[CCSD(T) with a fixed core hole on r²SCAN+rVV10 geometries] gaseous trifluoroacetic acid (CF3COOH), C atom (bonded to 3 F and C), one molecule in free space: EB(C 1s) − EB(C 1s of C bonded to 4 H in gas-phase CH4) = 8.44 eV
[PBEsol ΔSCF on r²SCAN+rVV10 geometries] bixbyite-phase In2O3(111) after hydroxylation, with 3.4 OH/nm² in bridging positions, C atom (in C4H12NSi; bonded to 2 H, N and C; one of 2 alike) of the adsorbed product of the step O-H* + SiH2(NEt2)2 → O-SiH2(NEt2)* + HNEt2, adsorbed at an areal density of 0.56/nm² (remark: not checked against measurements; the product may have lower forms): C 1s BE shift vs. the C bonded to C, N and 2 H in bis(diethylamino)silane vapour = -1.19 eV
[r²SCAN ΔSCF on r²SCAN+rVV10 geometries] adsorbate-free β-Si3N4(0001), C atom (in C5HF6O2; bonded to 3 F and C; one of 2 alike) of reacted hexafluoroacetylacetone (enol) (split into C5HF6O2 (on N and Si) and H (on N)), adsorbed at an areal density of 0.67/nm² (remark: not checked against measurements; the surface is metastable, as it has a lower form; other products may be lower): C 1s chemical shift relative to C bonded to 3 F and C in gas-phase Hhfac, mean of 2 such atoms = -1.78 eV, initial-state part of the C 1s shift (relative to C bonded to 3 F and C in gaseous Hhfac, a mean over 2 such atoms) = -0.56 eV, final-state (screening) part of the C 1s shift (relative to C bonded to 3 F and C in gaseous Hhfac, a mean over 2 such atoms) = -1.22 eV
[r²SCAN ΔSCF on r²SCAN+rVV10 geometries] hydroxylated monoclinic ZrO2(001) surface (7.5 bridging OH/nm²), C atom (in C5H7O2; bonded to O and 2 C; one of 2 alike) of reacted acetylacetone (enol) (split into C5H7O2 (on Zr) and H (on O)), adsorbed at an areal density of 0.93/nm² (remark: not checked against measurements; other products may be lower): C 1s XPS chemical shift vs. C bonded to O and 2 C in gaseous acetylacetone, C–O 1.25 Å, C–C 1.43–1.50 Å = -1.12 eV, initial-state part of the C 1s shift (relative to C bonded to O and 2 C in gaseous Hacac, C-O 1.25 Å, C-C 1.43 to 1.50 Å) = 0.13 eV, final-state (screening) part of the C 1s shift (relative to C bonded to O and 2 C in gaseous Hacac, C-O 1.25 Å, C-C 1.43 to 1.50 Å) = -1.25 eV
[RPBE ΔSCF on r²SCAN+rVV10 geometries] TiSi2(001) (Strukturbericht C54, clean surface), C atom (in C9H24N3Ti; bonded to 3 H and N; C-N 1.44 Å) of reacted Ti(NEtMe)4 (split into C9H24N3Ti (on Si and Ti) and C3H8N (on Ti)), adsorbed at an areal density of 0.64/nm² (remark: not checked against measurements; the thin slab distorts; the surface is metastable, as it has a lower form; other products may be lower): core-level C 1s binding-energy shift (relative to C bonded to 3 H and N in gaseous Ti(NEtMe)4, a mean over 4 such atoms, after adding the adsorbate-free surface's work function) = -1.26 eV
[PBEsol ΔSCF on r²SCAN+rVV10 geometries] amorphous SiO2 with 4.1 Si-CH3 per nm², C atom (in a molecule with no bond to the surface; bonded to O and 2 C; one of 2 alike) of intact adsorbed hexafluoroacetylacetone (enol), coverage 0.69 per nm² (remark: not checked against measurements; one small patch, and a learned potential made the glass; at best metastable, as a reacted form is lower): core-level C 1s binding-energy shift (relative to C bonded to O and 2 C in gaseous Hhfac, a mean over 2 such atoms) = -1.38 eV
[RPBE ΔSCF on r²SCAN+rVV10 geometries] bare Ru(0001), C atom (bonded to O and Co) of intact adsorbed Co(CO)3(NO), coverage 0.99 per nm² (remark: not checked against measurements; partly dissociated, with a bond stretched by over 18%): C 1s CLS with the bare substrate's work function added, vs. gaseous Co(CO)3(NO) (C site bonded to O and Co) = -2.98 eV
[RPBE ΔSCF on r²SCAN+rVV10 geometries] pristine titanium (0001) substrate, C atom (in C2H5O; bonded to 3 H and C) of reacted EtOH (split into C2H5O (on Ti) and H (on Ti)), adsorbed at an areal density of 0.84/nm² (remark: not checked against measurements; other products may be lower): core-level C 1s binding-energy shift (relative to C bonded to 3 H and C in gaseous EtOH, after adding the adsorbate-free surface's work function) = -1.19 eV
[RPBE ΔSCF on r²SCAN+rVV10 geometries] pristine tantalum (110) substrate, C atom (in C10H8Mg; bonded to H and 2 C, and to Ta of the surface; one of 2 alike) of reacted MgCp2 (split into C10H8Mg (on Ta) and 2 × H (on Ta)), adsorbed at an areal density of 0.81/nm² (remark: not checked against measurements; other products may be lower): core-level C 1s binding-energy shift (relative to C bonded to H, 2 C and Mg in gaseous MgCp2, after adding the adsorbate-free surface's work function) = -1.32 eV
[PBEsol ΔSCF on r²SCAN+rVV10 geometries] hydroxyl-covered α-Al2O3(0001) bearing 5.1 bridging and 5.1 terminal OH per nm², C atom (in C9H24HfN3; bonded to 2 H, N and C; one of 3 alike) of the adsorbed product of the step O-H* + Hf(NEtMe)4 → O-Hf(NEtMe)3* + HNEtMe, adsorbed at an areal density of 0.73/nm² (remark: not checked against measurements; the product may have lower forms): C 1s XPS peak shift in binding energy, referenced to C with bonds to 2 H, N and C in Hf(NEtMe)4 vapour = -0.44 eV
[RPBE ΔSCF on r²SCAN+rVV10 geometries] clean (010) face of orthorhombic NiSi (Pnma, shortest axis b), C atom (bonded to H and 2 C, and to Ni of the surface; one of 2 alike) of intact adsorbed aniline, adsorbed at an areal density of 0.89/nm² (remark: not checked against measurements; the thin slab distorts; the surface is metastable, as it has a lower form): core-level C 1s binding-energy shift (relative to C bonded to H and 2 C in gaseous aniline, a mean over 2 such atoms, after adding the adsorbate-free surface's work function) = -0.82 eV
[r²SCAN ΔSCF on r²SCAN+rVV10 geometries] pristine copper (111) substrate, C atom (bonded to 2 H, C and Si) of intact adsorbed (3-aminopropyl)triethoxysilane, adsorbed at an areal density of 0.67/nm² (remark: not checked against measurements): core-level C 1s binding-energy shift (relative to C bonded to 2 H, C and Si in gaseous APTES, after adding the adsorbate-free surface's work function) = -0.22 eV, initial-state part of the C 1s shift (relative to C bonded to 2 H, C and Si in gaseous APTES, after adding the adsorbate-free surface's work function) = 1.36 eV, final-state (screening) part of the C 1s shift (relative to C bonded to 2 H, C and Si in gaseous APTES, after adding the adsorbate-free surface's work function) = -1.58 eV
[HSE06 ΔSCF] nitrided SiO2 on the polar faces of 4H-SiC, C atom (bonded to 1 H at 1.11 Å and 3 Si at 1.86 to 1.90 Å; bonded to the added H; 1.1 Å into the 4H-SiC from the interface at the C face (000-1) of 4H-SiC) at interstitial H (charge 0; spin moment 1 μB; 2.1 Å into the 4H-SiC from the interface at the C face (000-1) of 4H-SiC) in a stack (remark: atoms' shifts narrowly missed their lab check; one small model of the interface; the mean of any spin-split line): C 1s core-level shift relative to the same atom in the defect-free structure = -2.04 eV
[r²SCAN ΔSCF on r²SCAN+rVV10 geometries] pristine palladium (111) substrate, C atom (in C2H5; bonded to 2 H and C, and to Pd of the surface; one of 2 alike) of reacted AlEt3 (split into C2H5Al (on Pd) and 2 × C2H5 (on Pd)), adsorbed at an areal density of 0.95/nm² (remark: not checked against measurements; other products may be lower): core-level C 1s binding-energy shift (relative to C bonded to 2 H, C and Al in gaseous AlEt3, after adding the adsorbate-free surface's work function) = -0.90 eV, initial-state part of the C 1s shift (relative to C bonded to 2 H, C and Al in gaseous AlEt3, after adding the adsorbate-free surface's work function) = 2.29 eV, final-state (screening) part of the C 1s shift (relative to C bonded to 2 H, C and Al in gaseous AlEt3, after adding the adsorbate-free surface's work function) = -3.19 eV
[PBEsol ΔSCF on r²SCAN+rVV10 geometries] bixbyite-phase Y2O3(111) after hydroxylation, with 3.1 OH/nm² in bridging positions, C atom (in C6H6N; bonded to H and 2 C; C-C 1.39 to 1.40 Å) of the adsorbed product of the step OH* + aniline → NHPh* + H2O, adsorbed at an areal density of 0.52/nm² (remark: not checked against measurements; the product may have lower forms): core-level C 1s binding-energy shift (relative to C bonded to H and 2 C in gaseous aniline, C-C 1.39 to 1.40 Å) = -1.53 eV
[r²SCAN ΔSCF on r²SCAN+rVV10 geometries] hydroxylated monoclinic HfO2(-111), with 2.3 terminal OH, 2.3 bridging OH and 2.3 H2O per nm², C atom (in C4H10AlO; bonded to 3 H and C; one of 2 alike) of the adsorbed product of the step O-H* + AlMe2(OiPr) → O-AlMe(OiPr)* + CH4, coverage 0.76 per nm² (remark: not checked against measurements; the product may have lower forms): C 1s core-level shift with respect to C bound to 3 H and one C in gas-phase dimethylaluminum isopropoxide (DMAI) = -0.64 eV, initial-state part of the C 1s shift (relative to C bonded to 3 H and C in gaseous AlMe2(OiPr)) = 0.45 eV, ΔEFS, final-state contribution to the C 1s BE shift relative to C bonded to 3 H and C in gaseous DMAI = -1.09 eV
[HSE06 ΔSCF on r²SCAN geometries] 4H-silicon carbide, (Mg_Si + F_C) complex, 4H polytype, charge -1, on the C site with 4 Si at 1.89 Å and the Si site with 4 C at 1.89 to 1.90 Å, atom: C with 3 Si at 1.81 to 1.82 Å and 1 Mg at 2.06 Å, 2.1 Å from the defect (remark: such values missed their lab check): C 1s binding energy shift with respect to the corresponding site in the pristine bulk = -1.65 eV, ΔEB(C 1s) relative to the perfect-crystal C site average = -1.62 eV
[PBEsol ΔSCF on r²SCAN+rVV10 geometries] Cl–Si(100)(2×1) with one Si–Cl bond per dimer atom, C atom (bonded to 2 H and 2 C; one of 2 alike) of intact adsorbed BuNH2, adsorbed at an areal density of 0.85/nm² (remark: not checked against measurements): core-level C 1s binding-energy shift (relative to C bonded to 2 H and 2 C in gaseous BuNH2, a mean over 2 such atoms) = 0.26 eV
[r²SCAN ΔSCF on r²SCAN+rVV10 geometries] clean GaAs(110), C atom (in C6H14N; bonded to H, N and 2 C; one of 2 alike) of the adsorbed product of the step SiH3(NiPr2) → SiH3* + NiPr2*, adsorbed at an areal density of 0.74/nm² (remark: not checked against measurements; the product may have lower forms): core-level C 1s binding-energy shift (relative to C bonded to H, N and 2 C in gaseous SiH3(NiPr2)) = -1.57 eV, initial-state part of the C 1s shift (relative to C bonded to H, N and 2 C in gaseous SiH3(NiPr2)) = 0.06 eV, final-state (screening) part of the C 1s shift (relative to C bonded to H, N and 2 C in gaseous SiH3(NiPr2)) = -1.63 eV
[RPBE ΔSCF on r²SCAN+rVV10 geometries] Mo(110) with half a monolayer of O adsorbed at three-fold hollows in a (2×1) pattern, C atom (in C4H10O3P; bonded to 2 H and 2 C; one of 2 alike) of reacted BuPO3H2 (split into C4H10O3P (on Mo) and H (on O)), adsorbed at an areal density of 0.55/nm² (remark: not checked against measurements; other products may be lower): core-level C 1s binding-energy shift (relative to C bonded to 2 H and 2 C in gaseous BuPO3H2, a mean over 2 such atoms, after adding the adsorbate-free surface's work function) = -0.53 eV
[r²SCAN ΔSCF on r²SCAN+rVV10 geometries] bare β-Ga2O3(010), C atom (bonded to 3 H and C) of intact adsorbed EtSH, coverage 0.73 per nm² (remark: not checked against measurements; the surface is metastable, as it has a lower form; at best metastable, as a reacted form is lower): shift in carbon 1s binding energy from that of C bonded to 3 H and C in ethyl mercaptan vapor = 0.04 eV, initial-state part of the C 1s shift (relative to C bonded to 3 H and C in gaseous EtSH) = 1.38 eV, final-state (screening) part of the C 1s shift (relative to C bonded to 3 H and C in gaseous EtSH) = -1.34 eV
[HSE06 ΔSCF on r²SCAN+rVV10 geometries] hydroxylated ZnO(10-10) surface of wurtzite with 3.0 terminal OH, 3.0 bridging OH and 3.0 H2O molecules per nm², C atom (in C8H25HfN4; bonded to 3 H and N; one of 8 alike) of reacted Hf(NMe2)4 (turned into C8H25HfN4 (with H from the slab, on O)), adsorbed at an areal density of 0.75/nm² (remark: not checked against measurements; other products may be lower): core-level C 1s binding-energy shift relative to C bonded to 3 H and N in gaseous Hf(NMe2)4, a mean over 8 such atoms = -0.51 eV
[RPBE ΔSCF on r²SCAN+rVV10 geometries] pristine rhodium (111) substrate, C atom (bonded to H and 2 C, and to Rh of the surface; one of 4 alike) of intact adsorbed benzotriazole, adsorbed at an areal density of 1.01/nm² (remark: not checked against measurements): core-level C 1s binding-energy shift (relative to C bonded to H and 2 C in gaseous benzotriazole, a mean over 4 such atoms, after adding the adsorbate-free surface's work function) = -1.15 eV
[r²SCAN ΔSCF on r²SCAN+rVV10 geometries] amorphous InGaZnO4 with a surface OH density of 6.9 nm⁻², C atom (bonded to 3 H and N; one of 6 alike) of intact adsorbed In(NMe2)3, adsorbed at an areal density of 0.86/nm² (remark: not checked against measurements; one small patch, and a learned potential made the glass; the surface is metastable, as it has a lower form): core-level C 1s binding-energy shift (relative to C bonded to 3 H and N in gaseous In(NMe2)3) = -0.30 eV, initial-state part of the C 1s shift (relative to C bonded to 3 H and N in gaseous In(NMe2)3) = 0.92 eV, final-state (screening) part of the C 1s shift (relative to C bonded to 3 H and N in gaseous In(NMe2)3) = -1.22 eV
[HSE06 ΔSCF on r²SCAN+rVV10 geometries] clean Cu2O(111), C atom (in C13H17HfO; bonded to 3 C and Hf; one of 2 alike) of reacted Hf(MeCp)2Me(OMe) (split into C13H17HfO (on O) and CH3 (on Cu)), adsorbed at an areal density of 0.81/nm² (remark: not checked against measurements; another termination may be more stable; the surface is metastable, as it has a lower form; includes a rearrangement of the slab; other products may be lower; less sure, as electrons probably drifted into a level that the hole pulls down): core-level C 1s binding-energy shift (relative to C bonded to 3 C and Hf in gaseous Hf(MeCp)2Me(OMe)) = 0.11 eV
[PBEsol ΔSCF on r²SCAN+rVV10 geometries] bare RuAl(110), C atom (bonded to H, 2 C and Ru, and to Ru of the surface) of intact adsorbed (2,4-dimethylpentadienyl)(ethylcyclopentadienyl)ruthenium, coverage 1.00 per nm² (remark: not checked against measurements; partly dissociated, with a bond stretched by over 18%): core-level C 1s binding-energy shift (relative to C bonded to H, 2 C and Ru in gaseous Ru(EtCp)(dmpd), 1.42, 1.43 and 2.20 Å from its heavy neighbours, after adding the adsorbate-free surface's work function) = -0.18 eV
[r²SCAN ΔSCF on r²SCAN+rVV10 geometries] anatase TiO2(001) hydroxylated to 4.7 terminal OH groups/nm², C atom (in C8H19O3Ti; bonded to 3 H and C; one of 6 alike) of the adsorbed product of the step O-Ti(OtBu)3* + H2O → O-Ti(OH)(OtBu)2* + tBuOH (earlier: Ti(OtBu)4 binds at O-H and loses OtBu as tBuOH), adsorbed at an areal density of 0.78/nm² (remark: not checked against measurements; the real surface's full reconstruction is left out; the product may have lower forms): core-level C 1s binding-energy shift (relative to C bonded to 3 H and C in gaseous Ti(OtBu)4) = 0.08 eV, initial-state part of the C 1s shift (relative to C bonded to 3 H and C in gaseous Ti(OtBu)4) = 0.86 eV, final-state (screening) part of the C 1s shift (relative to C bonded to 3 H and C in gaseous Ti(OtBu)4) = -0.78 eV
[r²SCAN ΔSCF on r²SCAN+rVV10 geometries] pristine aluminum (111) substrate, C atom (bonded to 3 H and C; one of 2 alike) of intact adsorbed acetylacetone (enol), adsorbed at an areal density of 0.91/nm² (remark: not checked against measurements; the hole is probably overscreened in this small cell): core-level C 1s binding-energy shift (relative to C bonded to 3 H and C in gaseous Hacac, a mean over 2 such atoms, after adding the adsorbate-free surface's work function) = -1.71 eV, final-state (screening) part of the C 1s shift (relative to C bonded to 3 H and C in gaseous Hacac, a mean over 2 such atoms, after adding the adsorbate-free surface's work function) = -1.80 eV
[PBEsol ΔSCF on r²SCAN+rVV10 geometries] bare AlN(10-10), C atom (bonded to H and 2 C; C-C 1.39 to 1.40 Å) of adsorbed HfCp(NMe2)3 (with a ligand detached from its metal), coverage 0.59 per nm² (remark: not checked against measurements; partly dissociated, with a bond stretched by over 18%; at best metastable, as a reacted form is lower): C 1s XPS chemical shift vs. C bonded to H, 2 C and Hf in the free HfCp(NMe2)3 molecule = -0.72 eV
[HSE06 ΔSCF on r²SCAN+rVV10 geometries] pristine Si0.5Ge0.5(100) with buckled dimers in a p(2×2) arrangement, C atom (bonded to 3 H and N; one of 2 alike) of intact adsorbed HNMe2, adsorbed at an areal density of 0.82/nm² (remark: not checked against measurements; one random arrangement of the alloy): C 1s binding-energy shift relative to gas-phase HNMe2 (C bonded to 3 H and N) = -0.07 eV
[r²SCAN ΔSCF on r²SCAN+rVV10 geometries] pristine platinum (111) substrate, C atom (in C6H5CoO; bonded to O and Co, and to Pt of the surface) of the adsorbed product of the step CoCp(CO)2 → Co(C5H5)(CO)* + CO*, adsorbed at an areal density of 0.94/nm² (remark: not checked against measurements; not fully relaxed in its magnetic state; the product may have lower forms): C 1s binding energy shift vs. C bound to O and Co in gaseous CpCo(CO)2 (adsorbate-free surface's work function added) = -1.31 eV, initial-state part of the C 1s shift (relative to C bonded to O and Co in gaseous CoCp(CO)2, after adding the adsorbate-free surface's work function) = 1.48 eV, final-state (screening) part of the C 1s shift (relative to C bonded to O and Co in gaseous CoCp(CO)2, after adding the adsorbate-free surface's work function) = -2.79 eV
[RPBE ΔSCF on r²SCAN+rVV10 geometries] pristine iridium (111) substrate, C atom (bonded to 2 H, and to 2 Ir of the surface) of intact adsorbed CH2, adsorbed at an areal density of 0.98/nm² (remark: not checked against measurements; at best metastable, as a reacted form is lower): shift in C 1s core ionisation energy (binding energy plus adsorbate-free surface work function) relative to carbon attached to 4 H in CH4 gas = -2.40 eV